DFT results

| Formula | Symmetry | Theory | Energy of mixing from Ta2O5 and Nb2O5 in the Pbam structure [meV/atom] |
|---|---|---|---|
| monoclinic ordered Ta1.5Nb0.5O5 | Pm, No. 6 | SevenNet-0 (machine-learned potential) | 1.106 |